According to DFT (r2SCAN), monoclinic O11Ti4Y2 (space group C2/c) has an optical dielectric constant of 4.90, a lattice contribution to the static dielectric constant of 21.3, a refractive index of 2.21, a n_max − n_min of 0.144, an optical reflectivity at photon energies below E_g of 0.143 and an α_el of 26.7 Å³ per formula unit. At the DFT (r2SCAN) level, BaGeTeO6 (space group P-6c2) (at 600 K) shows a phonon thermal conductivity along the a axis of 5.7 W m-1 K-1, a lattice thermal conductivity along [010] of 5.7 W m-1 K-1 and a lattice thermal conductivity along the c axis of 2.9 W m-1 K-1. At the DFT (r2SCAN) level, CsSO3F (space group P21/c) shows a total (electronic + ionic) dielectric constant of 5. At the r2SCAN+U level, tetragonal Cr2O5V (space group I41/amd) (at 300 K) shows a lattice component of thermal conductivity (κ_l) of 15 W m-1 K-1, a lattice thermal conductivity κ_pure of isotopically pure material of 15 W m-1 K-1, a κ_ph with boundary scattering for 100 nm grains of 10 W m-1 K-1, a lattice thermal diffusivity (D_lat) of 6.1 mm²/s, a ρc_v of 2.53 MJ/(m³ K) and an anharmonic linewidth/frequency (heat-capacity-weighted, %) of 1.4. At the r2SCAN + SOC level, holes in Tl2CS3 (space group C2/c) shows a thermoelectric power (TEP) at 900 K with doping of 1e+18 per cubic centimetre of 808 uV/K, a thermoelectric power (TEP) at 900 K with doping of 1e+19 per cubic centimetre of 612 uV/K, a thermoelectric power (TEP) at 900 K with doping of 1e+20 per cubic centimetre of 414 uV/K and a thermoelectric power (TEP) at 900 K with doping of 1e+21 per cubic centimetre of 218 uV/K. According to r2SCAN+U+rVV10, Rb3Mn2Br2Cl5 (space group I4/mmm) has an rms vibrational amplitude of rubidium along a single axis at T = 0 K of 0.056 Å, an rms vibrational amplitude of manganese along a single axis at T = 0 K of 0.050 Å, an rms vibrational amplitude of bromine along a single axis at T = 0 K of 0.056 Å and an rms vibrational amplitude of chlorine along a single axis at T = 0 K of 0.064 Å. At the hybrid DFT (HSE06) level, hexagonal AuGePr (space group P63mc) shows an intrinsic carrier concentration at room temperature of 7e+20 cm^-3, an intrinsic carrier concentration at 600 K of 7.5e+20 cm^-3 and an intrinsic carrier concentration at 900 K of 8.4e+20 cm^-3. At the r2SCAN+U+rVV10 level, triclinic CoF12Sb2 (space group P-1) (remark: without LO-TO splitting) shows a highest-frequency Γ mode without LO–TO splitting of 706 1/cm. At the DFT (r2SCAN) level, rhombohedral Gd3InO6 (space group R-3) shows a thermal expansion coefficient along the a axis at room temperature of 7.1 10⁻⁶/K, an axial thermal expansivity (1/b)(db/dT) at room temperature of 7.1 10⁻⁶/K and a lattice thermal expansion coefficient (1/c)(dc/dT) at room temperature of 5.0 10⁻⁶/K. At the DFT (r2SCAN) level, monoclinic AlCa2O6Pt (space group P21/c) shows an rms vibrational amplitude of calcium along a single axis at T = 298 K of 0.078 Å, an rms vibrational amplitude of platinum along a single axis at T = 298 K of 0.048 Å, an rms vibrational amplitude of aluminum along a single axis at T = 298 K of 0.061 Å and an rms vibrational amplitude of oxygen along a single axis at T = 298 K of 0.075 Å. At the DFT (r2SCAN) level, C40 TaSi2 (space group P6222) (at 600 K) (remark: metallic, and in good metals electrons carry most of the heat; by r2SCAN, their part is 25 W/(m K) at 300 K; the lattice part leaves out scattering by electrons, so may be too high) shows a phonon thermal conductivity along the a axis of 7.9 W m-1 K-1, a lattice thermal conductivity along [010] of 7.9 W m-1 K-1 and a lattice thermal conductivity along the c axis of 11 W m-1 K-1. At the HSE06 + SOC level, electrons in monoclinic Ge4S3Se (space group Pm) shows a thermoelectric power (TEP) at 900 K with doping of 1e+18 per cubic centimetre of -568 uV/K, a thermoelectric power (TEP) at 900 K with doping of 1e+19 per cubic centimetre of -401 uV/K, a thermoelectric power (TEP) at 900 K with doping of 1e+20 per cubic centimetre of -214 uV/K and a thermoelectric power (TEP) at 900 K with doping of 1e+21 per cubic centimetre of -100 uV/K. According to DFT (r2SCAN), monoclinic LaO4Ta (space group P2/c) has a dimensionless Fröhlich coupling strength for electrons of 3.30, a conduction-band polaron binding energy of 235 meV, an effective mass of the electron polaron of 3.7 m_e, a Fröhlich polaron coupling constant for holes of 3.58, an E_bind of the hole polaron of 256 meV and a polaronic hole mass of 4.8 m_e. At the r2SCAN+rVV10 level, monoclinic Pt2S6Sn (space group C2/m) (at 300 K) shows a median mean free path of heat-carrying phonons of 140 nm, a median group speed of heat-conducting phonon modes of 3.0 km/s and a median heat-carrier lifetime of 41 ps. According to r2SCAN+rVV10, CsLuS2 (space group R-3m) has an E_hull of 0.0 meV atom⁻¹, a cohesive energy of 5.00 eV per atom and a density of 5.66 g/cm^3. At the r2SCAN + SOC level, electrons in CuInS2 (space group R3m) (remark: The undoped crystal's own electrons and holes change the coefficient by 10 μV/K or more up to 10²⁰ per cm³ at 300 K, up to 10²⁰ at 600 K and up to 10²⁰ at 900 K, and the second set's often at heavier doping and lower temperature too. Those values hang on the overlap, and on giving electrons and holes the same relaxation time. r2SCAN can close a real gap. HSE06 gives these bands a gap of 0.02 eV) shows a (PF/τ)_max (300 K) of 5.1 ×10¹⁰ W/(m K² s), a (PF/τ)_max (600 K) of 8.9 ×10¹⁰ W/(m K² s) and a (PF/τ)_max (900 K) of 22 ×10¹⁰ W/(m K² s).